Calculations on YPdAl₂ [Cmcm] with DFT-r2SCAN yield a phonon-limited resistivity at 300 K of 27.5 μΩ cm.
With MACE-MPA-0 (machine-learned potential), we obtain for ZnHg₃Te₄ [R3m] a lowest optical phonon at the zone centre (negative if imaginary) of 21.43 cm⁻¹.
Calculations on fluorite-type strontium dichloride [Fm3̄m] (-2.4% equibiaxial strain in (111)) with DFT-HSE06 yield a computed band gap of 6.54 eV. As measured, unstrained SrCl2 (Fm-3m) has a band gap of 7.5 eV.
With AK13, we obtain for NaLi₂Lu₃S₆ [C2/m] (remark: doubtful) a mean electron mass of 0.61 m_e.